With r2SCAN, we obtain for a neutral phosphorus antisite on the indium site (P$_{\mathrm{In}}$) in tetragonal Pt$_4$InP (#123) (24 atoms per supercell) a density of states N(E) averaged over approximately E$_F$ ± 0.4 eV of 0.328 states/eV per atom.
With r2SCAN+rVV10, we obtain for a neutral indium-site vacancy (V$_{\mathrm{In}}$) (next to 6 Ca and 3 Zn) in trigonal CaZnIn (#157) (27 atoms per supercell) a density of states N(E) averaged over approximately E$_F$ ± 0.4 eV of 0.505 states/eV per atom.
Calculations on a neutral nickel-site vacancy (V$_{\mathrm{Ni}}$) (next to 3 Ga, 4 Ni, 3 Sc and 1 Ti) in hexagonal ScTiNi$_4$Ga$_2$ (#187) (32 atoms per supercell) with PBEsol yield a density of states N(E) averaged over approximately E$_F$ ± 0.4 eV of 0.717 states/eV per atom.
With PBEsol, we obtain for a neutral Sc-on-Pd antisite in ScPdP (P31m) (27-atom cell) a density of states N(E) averaged over approximately E$_F$ ± 0.4 eV of 0.399 states/eV per atom.
Calculations on manganese substituting for molybdenum (Mn$_{\mathrm{Mo}}$) in tetragonal Ta$_3$Mo$_2$ (#139) (1 out of 10) with r2SCAN yield a density of states N(E) averaged over approximately E$_F$ ± 0.4 eV of 0.822 states/eV per atom.
With HSE03, we obtain for arsenic substituting for silicon (As$_{\mathrm{Si}}$) in trigonal Sc$_6$PdSi$_2$ (#157) (1 out of 6) (remark: doubtful: the cells may differ in a second way, such as a distortion that only some of them made, so their differences needn't come from the stated change) a density of states N(E) averaged over approximately E$_F$ ± 0.4 eV of 0.892 states/eV per atom.
With LDA, we obtain for a neutral palladium-site vacancy (V$_{\mathrm{Pd}}$) in monoclinic CaPdIn$_4$ (#11) (24 atoms per supercell) a density of states N(E) averaged over approximately E$_F$ ± 0.4 eV of 0.407 states/eV per atom.
With WC, we obtain for Pt substituting for Co (site 2 of 3) in Co3Cu4Al (P3m1) (16.7% Pt) a density of states N(E) averaged over approximately E$_F$ ± 0.4 eV of 0.712 states/eV per atom, a spin polarization near the Fermi level of -50.03 %, a total spin magnetic moment of the cell of 8.338 Bohr magnetons and a maximum spin magnetic moment on a single atom of 1.706 Bohr magnetons.
With PBEsol, we obtain for a neutral arsenic-site vacancy (V$_{\mathrm{As}}$) in tetragonal ScPd$_7$As$_2$ (#139) (30 atoms per supercell) a density of states N(E) averaged over approximately E$_F$ ± 0.4 eV of 0.347 states/eV per atom.
Calculations on a neutral lithium interstitial (Li$_{\mathrm{i}}$) in rhombohedral CaB$_2$NbO$_6$ (#148) (40 atoms per supercell) with OFR2 yield a density of states N(E) averaged over approximately E$_F$ ± 0.4 eV of 0.645 states/eV per atom.
Calculations on neutral interstitial gallium (Ga$_{\mathrm{i}}$) in hexagonal LaYNi$_4$Ga$_2$ (#187) (32 atoms per supercell) with PBEsol yield a density of states N(E) averaged over approximately E$_F$ ± 0.4 eV of 0.665 states/eV per atom.
With r2SCAN+rVV10, we obtain for orthorhombic CoAg$_2$Cu (#25) (remark: doubtful: the cells may be in different spin or electronic states, so their differences needn't come from the stated change) a density of states N(E) averaged over approximately E$_F$ ± 0.4 eV of 0.463 states/eV per atom and a spin polarization near the Fermi level of -37.59 %.
With mBEEF, we obtain for hexagonal V$_2$Ru$_3$Ir$_3$ (#187) a density of states N(E) averaged over approximately E$_F$ ± 0.4 eV of 1.015 states/eV per atom.
With r2SCAN, we obtain for scandium substituting for aluminum (Sc$_{\mathrm{Al}}$) (6-fold site) in trigonal Cu$_2$Al$_3$ (#164) (1 out of 27) a density of states N(E) averaged over approximately E$_F$ ± 0.4 eV of 0.276 states/eV per atom.
Calculations on lutetium substituting for yttrium (Lu$_{\mathrm{Y}}$) (6-fold site) in rhombohedral Y$_7$RuI$_{12}$ (#148) (1 out of 14) with PBEsol yield a density of states N(E) averaged over approximately E$_F$ ± 0.4 eV of 0.503 states/eV per atom, a spin polarization near the Fermi level of -5.71 %, a total spin magnetic moment of the cell of 1.827 Bohr magnetons and a maximum spin magnetic moment on a single atom of 0.053 Bohr magnetons.
Calculations on gold substituting for nickel (Au$_{\mathrm{Ni}}$) in hexagonal HfPdNiAl (#186) (1 out of 8) with HISS yield a density of states N(E) averaged over approximately E$_F$ ± 0.4 eV of 0.353 states/eV per atom.